Compound, Case, Functional, Remark, Shortest Al–O bond [Å], Largest bond length d(Al–O) [Å]
"Al2O3(0001) (α phase, clean surface)", "surface Al atom (bonded to 5 O; 1.5 Å below the adsorbate-free surface's top heavy atom) beside reacted SiMe3(OH) (split into C2H7OSi (on Al and O) and CH3 (on Al)), θ = 0.73 nm⁻²", r²SCAN+rVV10, other products may be lower, 1.81, 1.88